DFT results

scandium aluminum nitride (Sc3AlN4) [Pm-3m] by LDA -> formation energy referenced to the Fm-3m phases of ScN and AlN 129.1 meV atom⁻¹
TiSi2C3 [I-4m2] by PET-OMat-S (machine-learned potential) -> bulk modulus K 184 GPa
barium cadmium fluoride (Ba3CdF8) [Pm-3m] by PBEsol -> G_VRH 22.45 GPa, polycrystalline Young's modulus (Hill) 60.93 GPa, highest zone-center phonon frequency of the computed cell 338.2 cm-1, νH 0.357, polycrystalline longitudinal elastic wave velocity vl 4.350 km s⁻¹, polycrystalline transverse sound velocity 2.050 km s⁻¹
AlB2-type NbB2, at 8 GPa by LAK -> atomic volume 9 A^3/atom
strontium sulfide (SrS) [Fm-3m], on the lattice of BaS by revTPSS -> electron effective mass m* 0.46 m_e
Sn3GeO8 [Immm] by PBEsol -> bulk modulus K 196 GPa
Zn2STe [P-4m2] by PBEsol -> elastic tensor component C13 50.19 GPa, elastic tensor component C33 84.32 GPa, elastic tensor component C44 36.08 GPa, νH 0.307, polycrystalline longitudinal elastic wave velocity vl 4.388 km s⁻¹, polycrystalline transverse sound velocity 2.318 km s⁻¹
titanium aluminum nitride (TiAlN) [I-4m2] by PET-OMAD-S (machine-learned potential) -> elastic tensor component C44 84.52 GPa, νH 0.335, polycrystalline longitudinal elastic wave velocity vl 7.760 km s⁻¹, polycrystalline transverse sound velocity 3.869 km s⁻¹, θD^el 570.6 K